Simulation summary

## Cs₂PtTe₂ [Immm], (110)-oriented surface
r2SCAN+rVV10 results
E_vac − E_VBM: 2.96 eV

## TiV₆O₁₇ [C2/m], (001)-oriented surface
r2SCAN+D4 results
E_vac − E_VBM: 9.47 eV

## Al5AsP4 [Cmc21], (510) surface
r2SCAN+rVV10 results
E_vac − E_VBM: 5.84 eV

## MgTeO₄ [Cmmm], (010)-oriented surface
r2SCAN results
E_vac − E_VBM: 7.73 eV

## LuBO3 [P63/m], (10-11) surface
r2SCAN results
E_vac − E_VBM: 5.75 eV

## Li₂SiAs₂ [Fdd2], (010)-oriented surface
r2SCAN results
E_vac − E_VBM: 4.90 eV

## silicon carbide [Pbam], (100)-oriented surface
r2SCAN results
E_vac − E_VBM: 5.49 eV
expt.: SiC (cubic, F-43m): ionisation energy 7 eV (photoemission threshold)

## In₂Ga₂AsP₃ [C2], (101)-oriented surface
r2SCAN results
E_vac − E_VBM: 5.42 eV

## YSbO₄ [P2/c], (11-1)-oriented surface
r2SCAN results
E_vac − E_VBM: 7.13 eV

## Li₂BeSnTe₄ [I-42m], (101)-oriented surface
r2SCAN+rVV10 results
E_vac − E_VBM: 5.40 eV

## SbSiSe₃ [P-31m], (0001)-oriented surface
r2SCAN+rVV10 results
E_vac − E_VBM: 5.39 eV

## MnGe₂O₆ [Pnnm], (100)-oriented surface
r2SCAN results
E_vac − E_VBM: 8.51 eV